According to PBEsol ΔSCF on r2SCAN+rVV10 geometries, a C atom (in a molecule with no bond to the surface; bonded to H, 2 C and Hf; one of 8 alike) of intact adsorbed Hf(MeCp)2Me(OMe) on (101) surface of α-cristobalite SiO$_{2}$ with a single-silanol density of 4.9 nm⁻² (adsorbate coverage of 0.61 per nm²) (remark: not checked against measurements) has a core-level C 1s binding-energy shift (relative to C bonded to H, 2 C and Hf in gaseous Hf(MeCp)2Me(OMe), a mean over 8 such atoms) of 0.14 eV.
At the optB86b-vdW on r2SCAN geometries level, vacancy-mediated migration of aluminum in hafnium diboride (HfB$_{2}$) [P6/mmm, #191] (Hf-site substitutional–vacancy pair, vacancy also on the Hf site) (remark: not checked against measurements; may not be converged with the cell's size) shows a solute-vacancy binding energy (positive if they attract) of -0.01 eV.
At the r2SCAN molecular dynamics level, the recoil ejection of Al from the surface of initially clean Al(110) with 6.7 Br atoms added per nm² (Al kicked along the outward surface normal, bonded to the surface by 7 Al-Al and 2 Al-Br bonds, 2.24 Å beneath the topmost atom, 0.90 nm² supercell, T = 0 K) (remark: not checked against measurements) shows an outward kinetic energy left to the AlBr2 once it has escaped (estimated after a recoil of 9.541 eV) of 0.70 eV.
At the ωB97M-V/SMD//B3LYP-D4 level, the aqueous cleavage of the Si-N bond of SiF2-NH in the ring SiF2NH(SiH2NH) (a cluster model of silicon nitride) by H3PO4 (3 further explicit waters, etchant at 1 mol/L, associative path) (remark: this method missed its lab check) shows an electronic energy of the fourth transition state relative to the separated reactants (Si-O forms) of -105.3 kJ/mol, an electronic energy of the fourth intermediate relative to the separated reactants (adduct) of -180.2 kJ/mol, an electronic energy of the fifth transition state relative to the separated reactants (Si-N breaks) of -159.8 kJ/mol and an electronic energy of the product complex relative to the separated reactants of -168.5 kJ/mol.
According to r2SCAN+rVV10, a stepped Nb(110) surface with a single Ag adatom at a close-packed step (remark: the program warned about an electronic state; the slab's magnetism may be an artefact) has an energy at the step's foot relative to the terrace of -0.364 eV.
According to r2SCAN, Mn interstitial in a-HfSiO$_{4}$ (mean of per-cell minimum-energy sites) (remark: not checked against measurements; a learned potential made the glass; charge or spin leaves the guest in some cells; inside a band) has a transition level above valence band (+4/+3) of -0.39 eV.
According to PBEsol ΔSCF on r2SCAN+rVV10 geometries, a C atom (bonded to 3 H and C; one of 3 alike) of intact adsorbed GaEt3 on (NH$_{2}$ + H)/Si(100)-(2×1) (one pair per dimer, all NH$_{2}$ on one side of the row) (adsorbate coverage of 0.85 per nm²) (remark: its lab check passed, but had no case like this) has a core-level C 1s binding energy (from the vacuum level of the adsorbate-free surface, calibrated to one measured line) of 288.47 eV.
According to PBE0-D3(BJ)/SMD//B3LYP-D4, HF-induced Si–Si bond breaking in the water-solvated silicon model cluster SiH$_{3}$-SiH$_{3}$ (associative attack at 1 molar etchant, with 2 more water molecules included explicitly) (remark: this method missed its lab check) has a Gibbs energy of the reactant complex relative to the separated reactants (25 °C) of 27.8 kJ/mol, a Gibbs energy of the first transition state relative to the separated reactants (Si-F forms and 2 H transfers, 25 °C) of 113.7 kJ/mol, a Gibbs energy of the intermediate relative to the separated reactants (adduct, 25 °C) of 105.7 kJ/mol, a Gibbs energy of the second transition state relative to the separated reactants (Si-Si breaks and H transfer, 25 °C) of 113.2 kJ/mol and a Gibbs energy of the product complex relative to the separated reactants (25 °C) of -41.0 kJ/mol.
At the RPBE//rev-vdW-DF2 level, AlH(CH$_{3}$)$_{2}$ on the Al/Co-terminated (110) surface of CoAl at an initial CH$_{2}$CHCH$_{2}$ coverage of 3.3 nm⁻² (0.91 nm² surface supercell) (remark: the same calculation in rev-vdW-DF2 missed its lab check on clean surfaces) shows an adsorption energy (negative if bound) of -1.16 eV.
At the HSE06-D3(BJ)//r2SCAN+rVV10 level, the etch step (*NH)2(*O)SiF + HF(g) + HF(g) → (*NH)2SiF2 + *OH + HF(g) (HF breaking the Si-O back bond, with a second HF as the proton's relay) on a-Si$_{2}$N$_{2}$O with coverages of 1.7 nm⁻² for NH$_{2}$, 3.4 nm⁻² for OH and 3.4 nm⁻² for NH (starting coordination of the Si site: 1 F at 1.59 Å + 1 O at 1.64 Å + 2 N at 1.69, 1.71 Å, scissile bond 1.64 Å, A$_{cell}$ = 1.18 nm²) (remark: one patch of a glass that a learned potential made; one site of one small amorphous model; the surface is metastable, as it has a lower form) shows a theoretical gap of the thin slab with its surface states (before the step) of 5.19 eV, a highest occupied level of the slab (before the step, relative to vacuum) of -6.20 eV and a lowest unoccupied level of the slab (before the step, relative to vacuum) of -1.02 eV.
At the r2SCAN+rVV10//rev-vdW-DF2 level, the reaction Si2H6* → SiH3SiH2* + H* on Si-terminated NbSi2(10-12) precovered with 3.9 N(CH3)2 per nm² (1.53 nm² cell) (remark: the same calculation in rev-vdW-DF2 missed its lab check on clean surfaces' barriers; the surface itself rearranges; the layer rearranges into a higher form than its reference, and a lower one may exist; an adsorbed state may be short-lived) shows a reverse activation barrier from the separately adsorbed products of 1.23 eV.
According to HSE06 ΔSCF, an O atom (bonded to 2 Hf at 1.92 to 1.97 Å with an angle of 109°; 3.2 Å from the defect's centre; 0.3 Å into the monoclinic HfO2 from the interface) at an O vacancy (charge -2; 3.5 Å into the monoclinic HfO2 from the interface) in a stack of monoclinic HfO$_{2}$(001)/amorphous SiO$_{2}$ stack (remark: atoms' shifts narrowly missed their lab check; one small model of the interface) has a core-level O 1s binding-energy shift (relative to the same atom without the defect) of -1.39 eV.
At the RPBE + harmonic transition-state theory level, sulfur hopping between interstitial positions in nickel (Ni) [Fm$\bar{3}$m, #225] (FM, p_H$_{2}$S = p_H$_{2}$ = 1 bar, dilute approx., compound phases excluded) (remark: not checked against measurements) shows a log10 of the permeability in atoms/(m s) (100 °C) of -23.3, a log10 of the permeability in atoms/(m s) (400 °C) of -3.7 and a log10 of the permeability in atoms/(m s) (800 °C) of 5.5.
According to HSE06, Pb on Zn's site in zinc-blende ZnS [F-43m] (in its lowest form at each charge) (remark: not checked against measurements) has a relaxation volume (charge +1, Fermi level at the valence band top) of 22.1 Å³, a relaxation volume (charge +1, Fermi level at the conduction band bottom) of 32.2 Å³, a slope of the formation energy with tensile biaxial strain in the (001) plane (charge +1, Fermi level at the valence band top) of -85 meV/% and a slope of the formation energy with tensile strain under uniaxial stress along [110] (charge +1, Fermi level at the valence band top) of -43 meV/%.
According to r2SCAN-D4//ωB97X-D3(BJ), the gas-phase reaction MoO2(acac)2 + SiH3NHSiH3 → MoO(N(SiH3)2)(acac)2(OH) (second reactant: a molecular model of an imide bridge; surface modeled: silicon nitride; acac: acetylacetonate) (remark: not checked against measurements; part of the path wasn't followed, so the barrier may be higher) has an activation enthalpy at 298 K (from separated reactants, singlet path) of 96.4 kJ/mol.
According to harmonic transition-state theory on RPBE//rev-vdW-DF2, CNH$_{2}$* → CNH* + H* on Pt(111) has a log10 of the forward rate constant in s⁻¹ (200 °C) of -3.3, a log10 of the forward rate constant in s⁻¹ (300 °C) of -0.6, a log10 of the forward rate constant in s⁻¹ (400 °C) of 1.3 and a log10 of the backward rate constant in s⁻¹ (300 °C, per site at unit coverages) of 3.1.